HSE06 hybrid DFT gives Al substituting for In, with H added, near the a-HfO2/a-In3GaZn2O8 interface (1.5 Å deep in a-In3GaZn2O8, measured from interface 1) (remark: one site in one model; the passivant doesn't stay bonded at the defect; its depth differs with its charge; not checked against measurements) an energy to release H to an interstitial site 6.3 Å into amorphous In3GaZn2O8, Fermi level at mid-gap of amorphous In3GaZn2O8 of 0.32 eV and a binding energy (positive if bound) relative to interstitial H 6.3 Å into the amorphous In3GaZn2O8, Fermi level at the CBM of amorphous In3GaZn2O8 of 0.32 eV.